Calculated properties

crystal	case	method	remark	result
hydroxylated monoclinic HfO2(001), with 7.6 bridging OH per nm²	C atom (in C4HF6; bonded to 2 F and C, and to O of the surface) of reacted hexafluorobutadiene (turned into C4HF6 (with H from the slab, on Hf and O)), coverage 0.95 per nm²	HSE06 ΔSCF on r²SCAN+rVV10 geometries	its lab check passed, but had no case like this; other products may be lower	binding energy Eb of the carbon 1s level with respect to the vacuum level of the surface without adsorbates (calibrated to one measured line) 296.96 eV
α-cristobalite SiO2(101) surface with 4.9 single silanol groups per nm²	C atom (in C5H12CuNO; bonded to 3 H and N; 2.8 Å above the adsorbate-free surface's top heavy atom) of the adsorbed product of the step O-H* + Cu(dmap)2 → O-Cu(dmap)* + Hdmap (dmap = 1-dimethylamino-2-propoxo), coverage 0.61 per nm²	PBEsol ΔSCF on r²SCAN+rVV10 geometries	its lab check passed, but had no case like this; the product may have lower forms	binding energy Eb of the carbon 1s level with respect to the vacuum level of the surface without adsorbates (calibrated to one measured line) 292.25 eV
clean Mo(110)	C atom (bonded to 3 H and C; one of 8 alike) of intact adsorbed Ta(NtBu)(NEt2)3, coverage 0.65 per nm²	PBEsol ΔSCF on r²SCAN+rVV10 geometries	its lab check passed, but had no case like this; the hole is probably overscreened in this small cell; a charge-transfer final state, so the main line may lie higher	binding energy of the C 1s photoemission line (zero at the Fermi level, calibrated using one measured line) 285.33 eV